Calculated properties

We ran PET-MAD-S 1.6 (machine-learned potential) on the (11-20) surface of Ta4CN3 in P-6m2 (5.9 Å film) and found that its γ_surf is 3.38 J/m^2.